We ran r²SCAN on HSE06 geometries on S replacing N in β-N$_4$Si$_3$ (charge -2, spin 1/2, on the N site with 3 Si at a mean 1.74 Å, about C1 symmetry, nucleus: N with 3 Si at 1.71 to 1.80 Å, 1.8 Å from the atom with the most spin) (remark: this charge is never the stable one; in a test radical the isotropic part was over 25% off the all-electron value) and found that its ¹⁴N Fermi contact hyperfine constant is 46.2 MHz and its axial part b of the ¹⁴N hyperfine interaction (A∥ = a$_{iso}$ + 2b) is 3.07 MHz.